Computed values

## AlP [F$\bar{4}$3m], tensile axis ∥ [110], all other σ$_{ij}$ = 0
RPBE results
true tensile stress at 15% strain: 13.3 GPa
true tensile stress at 17.5% strain: 14.5 GPa
true tensile stress at 20% strain: 15.5 GPa
true tensile stress at 22.5% strain: 16.2 GPa
true tensile stress at 25% strain: 16.5 GPa
true tensile stress at 27.5% strain: 16.5 GPa

## alpha-GaN, Rh at an interstitial site, charge +2, spin 1/2, about Cs symmetry, nucleus: Ga with 4 N at 1.82 to 2.11 Å and 1 Rh at 2.30 Å, 2.3 Å from the atom with the most spin, mean of 2 alike
DD-PBE0 on HSE06 geometries results
remark: the isotropic part lacks core polarization
gallium-69 contact hyperfine constant: -41.0 MHz
b(⁶⁹Ga) (axial hf term, A∥ = a + 2b): 2.53 MHz

## Al,H-codoped t-Hf$_{0.5}$Zr$_{0.5}$O$_{2}$ (P42/nmc) with 3.12% Al on the cation sublattice and 1.56% H on the anion sublattice, no applied stress, one SQS realization with cell contents Zr$_{16}$Hf$_{15}$AlO$_{63}$H
LDA results
remark: the same calculation in r2SCAN+rVV10 missed its lab check; the cell is held, and may deform if free; functionals disagree widely
mean static relative permittivity at constant strain: 40.8
smallest principal component of the clamped static dielectric tensor: 20.7
median principal value of the static relative permittivity tensor, constant strain: 50.1
highest principal static relative permittivity at constant strain: 51.7

## gaseous Si(NSi2H6), name: (disilylamido)silicon
G0W0@ωB97X-D3(BJ)//ωB97X-D3(BJ) results
remark: not checked against measurements
binding energy of occupied level 1 counted down from the HOMO, degenerate levels counted once: 7.0 eV
binding energy of occupied level 2 counted down from the HOMO, degenerate levels counted once: 10.4 eV
binding energy of occupied level 3 counted down from the HOMO, degenerate levels counted once: 10.8 eV
binding energy of occupied level 4 counted down from the HOMO, degenerate levels counted once: 11.1 eV
binding energy of occupied level 5 counted down from the HOMO, degenerate levels counted once: 12.4 eV
binding energy of occupied level 6 counted down from the HOMO, degenerate levels counted once: 12.9 eV

## the reaction Ru(C2H5)Cp(CO)2* → Ru(C2H4)Cp(CO)2* + H* on Ru(10-11)
rev-vdW-DF2 results
remark: this method puts whole depositions too far uphill; a ligand is bound by another atom than usual; an adsorbate's ring lies on the surface, and has nearly left its metal
reaction energy for separately adsorbed reactants and products: -1.69 eV

## H-covered AlN(0001), reaction InCH3(g) + H* → InH(CH3)* (insertion in a surface bond) at a surface Al atom, H on three top atoms in four, 1.00 nm² cell
ωB97M-V//r2SCAN+rVV10 results
remark: not checked against measurements; a lower path may exist; other bonds change too
backward reaction barrier: 1.85 eV

## β-Ga$_{2}$O$_{3}$ [C2/m], Ca-for-Ga substitution, charge +1, spin 1, on the Ga site with 6 O at a mean 2.00 Å, about C1 symmetry, nucleus: Ga with 4 O at 1.81 to 1.88 Å, 3.59 Å from the atom with the most spin
PBEsol on HSE06 geometries results
remark: the isotropic part lacks core polarization
gallium-69 contact hyperfine constant: -26.8 MHz
b(⁶⁹Ga) (axial hf term, A∥ = a + 2b): -0.61 MHz

## In-Zn-O in the amorphous phase (In:Zn at. ratio 2:1), O atom (bonded to 3 In; 2.53 Å from the defect) at an O vacancy (charge 0; the missing O was bonded to 4 In; nearest metals In at 2.0 Å, In at 2.0 Å, In at 2.5 Å, In at 2.6 Å and In at 3.3 Å)
LAK on r2SCAN geometries results
remark: such values missed their lab check; a learned potential made the glass; it may ionize in a larger cell; includes a lasting rearrangement of the glass
electric quadrupole coupling constant C_Q of the O-17 nucleus: 4.35 MHz